First-principles data

r2SCAN+rVV10 run on La₃Ni(031) in Pnma, No. 62, no spin finished: work function Φ = 3.08 eV
DFT-r2SCAN run on YVO₄ in I4₁/amd, No. 141 finished: equilibrium crystal shape (ECS) elongation = 1.73, Wulff shape flatness = 1, proportion of the equilibrium particle surface occupied by the dominant facet type = 65 %, weighted surface energy of the Wulff shape = 0.78 J/m^2, energy of formation for a particle 5 nanometres in size = -3.210 eV per atom, sphericity of the Wulff shape = 0.84
DFT-r2SCAN run on BaCu₂Ga₂ in C2/c, No. 15 finished: lowest E_f (antisite pair) = 0.39 eV
DFT-r2SCAN run on SrLaCl₅(100) in C2/c, No. 15, another cut (remark: may be polar) finished: surface energy σ = 0.56 J/m^2
DFT-r2SCAN run on BiV₃O₉ in C2, No. 5, no spin finished: atomic volume = 15.1 A^3/atom
DFT-r2SCAN run on Mg₃SeS₂ in Cc, No. 9 finished: ΔHf = -1.59 eV per atom
DFT-r2SCAN run on WRu3Si2 in P-3m1 finished: atomic volume = 13.4 A^3/atom
DFT-HSE06 run on In₃VO₆ in Ia-3, No. 206 finished: theoretical minimum direct band gap = 2.23 eV
r2SCAN+rVV10 run on Sr2GeSiAs4 in I-4 finished: net magnetization = 0.00 Bohr magnetons per atom
r2SCAN+rVV10 run on ordered Cd₀.₈₇₅Zn₀.₁₂₅Te in F-43m, No. 216, Cuᵢ center finished: relaxation volume Ω_rel of an interstitial copper atom = 14.2 Å3, change in the cell's net magnetic moment due to a single copper interstitial = 0.00 Bohr magnetons
r2SCAN+rVV10 run on CuHg₂GaSe₄ in I-4, No. 82 finished: net magnetization = 0.00 Bohr magnetons per atom
DFT-PBEsol run on Ta₄AlC₃ MAX phase finished: ΔHf = -0.65 eV per atom
r2SCAN+rVV10 run on MnTi₃Se₆ in R-3, No. 148 finished: theoretical bandgap = 0.00 eV
DFT-r2SCAN run on Hf₂Mn₁₂P₇ in P-6, No. 174 finished: bulk modulus B0 = 103 GPa
DFT-r2SCAN run on Li3PdCu3 in I4mm, (001) surface finished: surface energy σ = 0.36 J/m^2
r2SCAN+rVV10 run on MoGe in P2₁3, No. 198 finished: bulk modulus B0 = 207 GPa
DFT-r2SCAN run on ordered Mg₀.₇₅Zn₀.₂₅Te in P-43m, No. 215, substrate: InSb(001) finished: misfit strain for the best simple lattice match to InSb(001) = 2.8 %, lattice mismatch strain on InSb(001) (best symmetry-preserving match) = 2.8 %, misfit strain for the best simple symmetry-preserving match to InSb(001) = 2.8 %
RPBE run on Ti6GaGe in P-6m2 (remark: −3.62 eV on another face) finished: adsorption energy of atomic sulfur at the GGA-RPBE level = -2.92 eV
DFT-r2SCAN run on Ba4BiAu7F32 in P1 finished: atomic volume = 16.7 A^3/atom
r2SCAN+rVV10 run on Pb₂SeBr₂ in P-3m1, No. 164 finished: net magnetization = 0.00 Bohr magnetons per atom
DFT-PBEsol run on Zr₅C₃As₂ in R-3m, No. 166 finished: ΔHf = -1.04 eV per atom
DFT-r2SCAN run on Zr₃O in P6₃22, No. 182, face: (0 0 1) finished: (001) surface energy (lowest-energy termination) = 1.68 J/m^2
DFT-r2SCAN run on Ca₂Au₃ in Immm, No. 71 finished: bulk modulus B0 = 69 GPa
DFT-r2SCAN run on HfMnGe in P-62m, No. 189 finished: net magnetization = 0.94 Bohr magnetons per atom